BaPt5 (#191), -0.75% biaxial strain in the (0001) plane
functional: r²SCAN
out-of-plane strain normal to (0001): 0.612 %

PdNi2GeSi2 (#99), at 4 GPa
functional: PBEsol
density: 7.841 g cm⁻³
average nearest-neighbor distance: 2.325 Å
avg. NN distance at the Pd site (10 neighbors): 2.608 Å

YNiO3 (R-3c)
functional: PBEsol
density: 6.394 g cm⁻³
average nearest-neighbor distance: 1.972 Å
lattice parameter along the a axis: 5.358 Å
length of lattice vector c: 12.26 Å
avg. NN distance at the Y site (6 neighbors): 2.414 Å

HfTi3O8 (#12), +1.6% uniaxial strain along [001]
functional: PET-OMat-S (machine-learned potential)
ΔE vs. the undeformed cell: 1.353 meV per atom
stress along the uniaxial loading direction (positive for tension): 2.538 GPa